First-principles data

| crystal | space group | system | functional | density of states within about 0.4 eV of the Fermi energy [states/eV per atom] |
|---|---|---|---|---|
| TaNbW$_{2}$S$_{4}$Se$_{4}$ | P$\bar{6}$m2 | (0001) biaxial strain, ε$_{∥}$ = +1.6%, ε$_{⊥}$ = 0 | optB88-vdW | 0.418 |